{"formula": "H added to a threefold-coordinated Si atom (bonded to three C) near the interface of SiO2 with the polar surfaces of 4H-SiC (model 2)", "case": "depth 0.8 Å in the 4H-SiC, SiO2 on Si-face (0001), interface 1", "xc": "HSE", "remark": "one site in one model; shallow levels aren't counted; a lower structure may be missing", "energetically favoured defect charge q throughout the energy gap of 4H-SiC [e]": 0.00}
{"formula": "a Si dangling bond (backed by three C) with added H near the interface of Al2O3 on 4H-SiC(0001)", "case": "0.9 Å into the 4H-SiC from interface 1, the Si face, (0001), of 4H-SiC against Al2O3", "xc": "HSE", "remark": "one site in one model; shallow levels aren't counted; a lower structure may be missing", "energetically favoured defect charge q throughout the energy gap of 4H-SiC [e]": 0.00}